NiAgAl4 (P4/mmm) was studied in HSE, where its lowest zone-centre optic mode frequency (negative when imaginary) equals 131.4 cm-1.
IrSrCsH6 (F-43m) was studied in LDA, where its ⟨ε_∞⟩ equals 3.708, its long-wavelength index of refraction (isotropic average) equals 1.926 and its birefringence n_∥ − n_⊥ relative to the optic axis equals 0.000.
SnSiC3 (R-3m) was studied in LDA, where its N(E) within ~0.2 eV of E_F equals 0.114 states/eV per atom.
Within r²SCAN, VLi3O4 (I-42m) is found to have a formation enthalpy of -2.54 eV atom⁻¹.
Zn2HgMgSe4 (P-4m2) was studied in r²SCAN, where its lowest zone-centre optic mode frequency (negative when imaginary) equals 26.82 cm-1.
Within GGA-PBEsol, CoAl5 (Pmmm) is found to have a lowest zone-centre optic mode frequency (negative when imaginary) of 114.9 cm-1.
AuHfSc2 (P4/mmm) was studied in r²SCAN, where its formation enthalpy equals -0.40 eV atom⁻¹.
CdNi2Pt3 (P4/mmm) was studied in GGA-PBEsol, where its mass density equals 16.05 g/cm3, its mean nearest-neighbour distance equals 2.619 Å, its cell parameter a equals 2.778 Å, its lattice parameter c equals 10.93 Å and its average Cd-site bond length (12 nearest neighbors) equals 2.838 Å.